Calculated properties

| Crystal | Case | Method | VBM depth below vacuum [eV] |
|---|---|---|---|
| rocksalt RbH(110) | film thickness 12.6 Å | PBE+D4 | 3.11 |